Calculations on tetragonal VFeCsSe4 (I-4) with r2SCAN meta-GGA yield a ρ of 4.33 g/cc and a cohesive energy Ec of 3.78 eV per atom.
Calculations on Y3Np2Au2In4 (Pbam) with r2SCAN meta-GGA yield a ρ of 9.48 g/cc, an energy above the convex hull of competing phases of -5 meV per atom, a cohesive energy Ec of 4.08 eV per atom and an electronic density of states at the Fermi level N(EF) of 0.49 per eV per atom.
With r2SCAN+U, we obtain for rhombohedral FeNiLaSrO6 (R3) a ρ of 6.37 g/cc, an energy above the convex hull of competing phases of 6 meV per atom and an electronic density of states at the Fermi level N(EF) of 0.12 per eV per atom.
Calculations on Eu3AsBr3 (Pm-3m) with r2SCAN+rVV10 yield a ρ of 5.70 g/cc, an energy above the convex hull of competing phases of 4 meV per atom, a cohesive energy Ec of 4.14 eV per atom and an electronic density of states at the Fermi level N(EF) of 0.09 per eV per atom.
With DFT (PBE), we obtain for orthorhombic Nb3Ta2Si2B (Ima2) a ρ of 9.68 g/cc, an energy above the convex hull of competing phases of 20 meV per atom, a cohesive energy Ec of 7.24 eV per atom and an electronic density of states at the Fermi level N(EF) of 0.21 per eV per atom.
Calculations on rhombohedral V2MgB6 (R-3m) with r2SCAN meta-GGA yield a ρ of 4.34 g/cc, an energy above the convex hull of competing phases of -22 meV per atom, a cohesive energy Ec of 5.95 eV per atom and an electronic density of states at the Fermi level N(EF) of 0.11 per eV per atom.
Calculations on orthorhombic BiNaCsSb (P2_12_12_1) with r2SCAN+rVV10 yield a ρ of 4.89 g/cc, an energy above the convex hull of competing phases of 38 meV per atom and a cohesive energy Ec of 2.28 eV per atom.
With r2SCAN+U, we obtain for orthorhombic NbSbO4 (Pnc2) a ρ of 5.69 g/cc and an energy above the convex hull of competing phases of 96 meV per atom. Experiment gives NbSbO4 (stibiocolumbite, Pna21) a density of 5.68 g/cm³ (calculated from unit cell, X-ray).